Al2BiLuO6 in P4/mmm, #123 by OFR2 -> CBM effective mass 0.41 m0
VRb3SeTe3 in R3m, #160, on the lattice of Rb3NbSeTe3 by r2SCAN meta-GGA -> CBM effective mass 1.26 m0
C3H3BrO2 in Cmc2_1, #36, at 1 GPa by PBEsol+D4 -> CBM effective mass 2.88 m0
carbon dioxide (CO2) in P4_2/mnm, #136 by DFT-LDA (remark: doubtful: the pseudopotential, basis or grid may have caused an error) -> CBM effective mass 2.73 m0
YBiO4 in I41/amd, -2.4% biaxial strain in the (001) plane, other dimensions held by r2SCAN meta-GGA -> CBM effective mass 0.30 m0
C26H26S2 in P-1 by r2SCAN+rVV10 (remark: doubtful) -> CBM effective mass 3.27 m0
Al2SSe2 in Cc, #9, +1% uniaxial strain along [001], other dimensions held by DFT (PBEsol) -> CBM effective mass 0.22 m0
C2H8MnN2O4Te2 in P2_1/c, #14, at 8 GPa by r2SCAN+rVV10 -> CBM effective mass 0.62 m0
KNaBeGeCl6 in R3 by r2SCAN meta-GGA -> CBM effective mass 1.52 m0
HfZr2S2Se4 in P3m1, #156 by r2SCAN+rVV10 -> CBM effective mass 0.53 m0
CCl3F3Pb in C2/m by HSE06+D3 -> CBM effective mass 1.90 m0
Zn2HgBe2Se5 in R3m, #160 by DFT (PBEsol) -> CBM effective mass 0.11 m0
CCl2F3I in Cmce, #64, +2.4% uniaxial strain along [001] by r2SCAN+D3(BJ) (remark: doubtful) -> CBM effective mass 3.09 m0
CoNaCs2C6N6 in Fm-3m, #225 by DFT (PBEsol) (remark: doubtful: two programs disagree under PBEsol) -> CBM effective mass 6.16 m0
ordered MoSSe0.5Te0.5, 2D slab by DFT (PBEsol) -> CBM effective mass 0.57 m0
C8H12P4 in P-1, at 3 GPa by rVV10 (remark: doubtful) -> CBM effective mass 1.34 m0